Computed values

We ran vdW-DF2 on ZnMe2 adsorbed on bare TiN(100) (undissociated, 0.86 molecules/nm²) (remark: the same calculation in r2SCAN+rVV10 missed its lab check) and found that its adsorption energy, defined as E(adsorbate/surface) − E(surface) − E(free adsorbate) is -0.44 eV.